First-principles data

Calculations on a single Cr adatom at an A step (with a square microfacet) of Cu(111) with RPBE (remark: the same calculation in r2SCAN+rVV10 missed its lab check on barriers) yield a hopping activation energy on the upper side of the step, on the terrace of 0.032 eV, an E_d for hopping along the lower side of the step edge of 0.201 eV, a step-edge crossing barrier for a downward hop, referenced to the adatom at the upper edge of 0.522 eV, an Ehrlich-Schwoebel (ES) barrier, hopping mechanism, as descent saddle minus terrace saddle of 0.506 eV, a step-down diffusion barrier via atomic exchange, relative to the upper-edge site of 0.405 eV and an Ehrlich-Schwoebel (ES) barrier, exchange mechanism, as descent saddle minus terrace saddle of 0.389 eV.
Calculations on Co(iPr-amd)2 adsorbed on Si-terminated CoSi2(111) precovered with 6.1 Co per nm² (1.49 nm² cell, iPr-amd: N,N'-diisopropylacetamidinate) with rev-vdW-DF2 (remark: the program warned about an electronic state) yield a max. Co-N bond length (adsorbate) of 2.21 Å.
Calculations on the gas-phase dissociative ionization e⁻ + MgCp(OSiMe3) → Mg(OSiMe3) + Cp⁺ + 2 e⁻ with ωB97M-V//ωB97X-D3(BJ) (remark: not checked against measurements) yield a minimum energy thermochemically required for the reaction at 0 K of 11.93 eV.
With HSE06, we obtain for Cr_La in hexagonal La2O3 [P-3m1, No. 164] (charge -2, spin 5/2, about C1 symmetry, nucleus: La with 8 O at 2.35 to 2.92 Å, 5.52 Å from the atom with the most spin) (remark: hardly checked against measurements for such a metal; this charge is never the stable one; the ground state is unsure; the isotropic part lacks core polarization) a ¹³⁹La isotropic hyperfine coupling constant of 2.26 MHz and an axial component T of the ¹³⁹La A-tensor (A∥ = a_iso + 2T) of 0.26 MHz.